Simulation summary

ωB97M-V//ωB97X-D3(BJ) predicts that gaseous AlCl(OSiMe3) (name: chloro(trimethylsiloxo)aluminium) has a proportion of Al 3s character in the vertically ionised molecular orbital of 48 %, a proportion of Al 3p character in the vertically ionised molecular orbital of 24 %, a proportion of Cl 3p character in the vertically ionised molecular orbital of 14 %, a proportion of O 2p character in the vertically ionised molecular orbital of 4 %, a fraction of the vertically ionized orbital outside the occupied free-atom shells of 6 % and a r.m.s. radius of the orbital that loses an electron on vertical ionisation of 1.8 angstrom.